1. Cd3 Ga2 Ge1 O8 in Cm, neutral antisite Ga on the Cd sublattice (site 1 of 3), 28-atom cell, chemical potentials of the pure elements: HSE06 (remark: doubtful: it includes the strain energy of another functional's geometry) ΔEf -1.92 eV
2. Ba1 Pb3 S1 Se3 in I4/mmm: PBEsol ΔHf -0.89 eV/atom
3. (100)-oriented S2 Sn1 Sr1 surface in Pmn2_1, 10.4 Å thick layer: HSE06 calculated electronic band gap 1.01 eV
4. R-phase BiFeO3, substitutional Mn on the Bi site, 1-in-6 replacement: PBEsol substitutional energy 0.26 eV
5. Ag2 Pd5 in C2/c: EAM (force field) atomic volume 15.3 Å³/atom
6. Br2 Cl1 Cs2 F3 in P3m1: SevenNet-l3i5+D3(BJ) (machine-learned potential) (remark: doubtful: it relaxed to a cell whose proportions differ from the given one's by over 8%) GH 1.20 GPa, modulus of elasticity (Hill average) 3.45 GPa, highest Γ-point phonon frequency of the simulation cell 425.2 1/cm, isotropic Poisson ratio (VRH) 0.442
7. BaPt2In in R-3m, (11-20) surface, 9.3 Å film: PBEsol γ_surf 0.94 J/m²
8. Hf1 Pt2 S3 Se3 in Cm, sheet, 3-layer: HSE03 (remark: doubtful) electron affinity (EA) 5.12 eV
9. (001)-oriented Ca1 Ge6 Ni4 surface in I-42m, 4.4 Å thick layer: HSE06 calculated electronic band gap 0.00 eV
10. RuIr in I41/amd: PET-MAD-S 1.6 (machine-learned potential) ΔHf -0.01 eV/atom
11. F1 O3 Se1 Y1 in P2_1/c, substitutional H on the O site (3-fold site), 1-in-12 replacement: SevenNet-l3i5 (machine-learned potential) substitutional energy 2.96 eV
12. (11-20)-oriented Co3 Ni1 Pt3 surface in R3m, 6.6 Å thick layer: GAM net magnetic moment μ 1.12 μ_B/atom
13. Cu1 In3 La3 Pd2 in P31m, neutral antisite Pd on the In sublattice, 27-atom host supercell: AM05 average DOS within approximately ±0.4 eV of the Fermi level 0.619 states/eV per atom
14. (110)-oriented B1 Ga1 Mn1 surface in Cmmm, 11.1 Å thick layer: PBEsol γ_surf 2.30 J/m²
15. (010)-oriented barytocalcite BaCaC2O6 surface, 10.4 Å thick layer: HSE06 γ_surf 0.75 J/m²
16. Ca1 Se1 Sr5 Te5 in Cm: PET-MAD-S 1.6+D3(BJ) (machine-learned potential) atomic volume 34.8 Å³/atom
17. Al1 Ge2 O6 Ta1 in R3, sheet, 1-layer slab: vdW-DF-C09 IP 5.89 eV
18. AlNbO4 in P21212, (010) surface, 4.9 Å film: HSEsol IP 7.66 eV
19. Cu1 Ni1 Si2 Y1 in I-4m2, neutral Cu self-interstitial, 25-atom cell, chemical potentials of the pure elements: PBEsol ΔEf 2.88 eV
20. Al1 N1 in R3m, neutral vacant N site (site 1 of 5), N-rich limit, 70-atom supercell: PET-OMat-S (machine-learned potential) ΔEf 4.30 eV
21. Co1 Mg2 Ru1 Sb2 in C2/c, substitutional Fe on the Co site, 1-in-4 replacement: PET-OMat-S (machine-learned potential) substitutional energy 0.32 eV
22. Ba2 Cu1 O4 Zn1 in P4/mmm: vdW-DF2 average DOS within approximately ±0.4 eV of the Fermi level 0.114 states/eV per atom
23. Cl2 Mn2 S1 in C2/m, neutral antisite S on the Mn sublattice, 30-atom cell, chemical potentials of the pure elements: optB88-vdW (remark: doubtful: it includes the strain energy of another functional's geometry) ΔEf 2.33 eV
24. Au1 Ba1 S3 Sc1 in P2_1/m, neutral vacant Au site, 48-atom cell, chemical potentials of the pure elements: r2SCAN ΔEf -0.61 eV